Simulation summary

With B2GP-PLYP-D3(BJ)//ωB97X-D3(BJ), we obtain for the gas-phase dissociative ionization e⁻ + GeMe3F → GeMe3 + F⁺ + 2 e⁻ (remark: not checked against measurements) a thermochemical reaction threshold ΔE(0 K) of 23.13 eV.
With B2GP-PLYP-D3(BJ)//ωB97X-D3(BJ), we obtain for the gas-phase dissociative electron attachment e⁻ + MeOCH2CH2OMe → CH3OCH2CH2OCH2⁻ + H (parent molecule: 1,2-dimethoxyethane) (remark: not checked against measurements) a thermochemical reaction threshold ΔE(0 K) of 3.99 eV.
Calculations on the SiCl2 adsorption complex on clean Ru(0001) (coverage 0.99 per nm², intact) with rev-vdW-DF2 (remark: at best metastable, as a reacted form is lower in r2SCAN+rVV10) yield a shortest bond from adsorbate Si to surface Ru of 2.35 Å.
Calculations on substitutional Mn on the In site in bixbyite indium sesquioxide (space group Ia-3) (charge 0, spin 2, on the In site with 6 O at a mean 2.19 Å, about C2 symmetry, nucleus: Mn with 6 O at 1.93 to 2.30 Å, part of the defect and with the most spin) with HSE06 (remark: not checked against measurements) yield a ⁵⁵Mn quadrupole coupling constant CQ of 20.4 MHz and a ηQ of 0.87.